Computed values

HfN in No. 225, substitutional V on the Hf site at the coherent (111) twin boundary with the mirror plane on the cation layer / r²SCAN / magnetic moment of V at the site nearest the fault plane 1.17 Bohr magnetons / magnetic moment of V far from the fault 1.99 Bohr magnetons
HfB$_2$ in No. 191, one extra V atom, having taken the site of one B, which it pushed off / r²SCAN / magnetic moment on the V atom 0 Bohr magnetons / defect relaxation volume 27.5 Å³ / minimum V-B distance 1.90 Å
Ta$_2$C in No. 164, vacancy-assisted vanadium migration, on Ta's site, paired with a vacancy of Ta / r²SCAN / V magnetic moment at the saddle point 0 Bohr magnetons / V$_{rel}$ (saddle point) -6.7 Å³ / d$_{min}$(V-C) at the TS 2.01 Å